First-principles data

DD-PBE0 gives N on O's site in amorphous Ga-Zn oxide (Ga:Zn = 1:2) (at an O site originally bonded to Ga at 1.77 Å, Zn at 1.90 Å, Zn at 1.96 Å) (remark: a learned potential made the glass; not checked against measurements, and a related check on crystals missed; one site in one model) a (+1/−1) transition level below the conduction band of 1.35 eV and a (+1/−1) transition level above the valence band of 2.63 eV. HSE06 (relaxed in HSE06) predicts that chlorine incorporated in place of oxygen in a low-density amorphous InGaZnO4 network (mass density 5.53 g/cm³) (on O site, pre-defect bond distances to Ga/Zn/In = 1.85/1.93/2.14 Å) (remark: a learned potential made the glass; not checked against measurements; one site in one model; one of its charges may have a lower form; the ion has left its site, so it's more like an interstitial near a neutral vacancy; includes a lasting rearrangement of the glass) has a (+1/−1) transition level below the conduction band of -0.34 eV. DD-PBE0 predicts that O_i in a-Ga-Zn-O (Ga:Zn = 5:1) (site whose q = 0 optimized structure is a peroxide, cation distances 2.00 Å (Ga) and 2.32 Å (Zn) for one O, 1.89 and 1.93 Å (both Ga) for the other) (remark: a learned potential made the glass; not checked against measurements, and a related check on crystals missed; a single hole may be bound too weakly; one site in one model) has a (0/−1) acceptor level below the conduction band of 2.21 eV, a (−1/−2) double acceptor level below the conduction band of 2.62 eV, a (0/−1) acceptor level above the valence band of 2.42 eV and a (−1/−2) double acceptor level above the valence band of 2.01 eV.